rock-salt PbSe (Fm-3m), I substituting for Se, 1 in 16; DFT (LDA) (remark: doubtful: it includes the strain energy of another functional's geometry); substitution energy: -0.23 eV
InAlSb2 (R3m, #160), Cd dopant on an In site (CdIn), 1-in-7 replacement; DFT (LDA) (remark: doubtful: it includes the strain energy of another functional's geometry); substitution energy: 0.50 eV